First-principles data

compound	space group	method	nearest-neighbour bond length d(Cr–Pt) [Å]	nearest-neighbour bond length d(Rh–Pt) [Å]
Cr4Rh4Pt5	I4/m	DFT (r2SCAN)	2.63	2.68